DFT results

When Ni2CoSi (space group Fm-3m) is calculated with SevenNet-l3i5 (machine-learned potential) (remark: doubtful: the cell is unstable against strain in DFT), the elastic constant C11 is 168.4 GPa, the elastic constant C12 is 172.6 GPa and the elastic constant C44 is 96.58 GPa.

When NbTaP2 (space group P-6) is calculated with PET-MAD-S 1.6 (machine-learned potential), the elastic constant C11 is 141.0 GPa, the elastic constant C12 is 155.0 GPa, the elastic constant C13 is 98.08 GPa, the elastic constant C33 is 191.6 GPa and the elastic constant C44 is 65.89 GPa.

When AlCd (space group Fd-3m) is calculated with PET-MAD-S 1.6 (machine-learned potential), the elastic constant C11 is 52.22 GPa, the elastic constant C12 is 78.48 GPa and the elastic constant C44 is 7.21 GPa.

We ran SevenNet-l3i5 (machine-learned potential) on fcc elemental antimony (space group Fm-3m) and found that its elastic constant C11 is 49.97 GPa, its elastic constant C12 is 56.61 GPa and its elastic constant C44 is 11.49 GPa.